Simulation summary

We ran PW6B95-D3(BJ)//ωB97X-D3(BJ) on the gas-phase ligand exchange via proton transfer PtF6 + (CH3)2NNH2 → Pt(CH3N(CH3)NH)F5 + HF (remark: the same calculation in ωB97M-V missed its lab check on activation energies; one step's saddle wasn't found in DFT; strong spin-orbit coupling is left out) and found that its 298 K enthalpy of the transition structure for elementary step 2 of 2 on the singlet PES relative to infinitely separated reactants is -417.9 kJ mol⁻¹.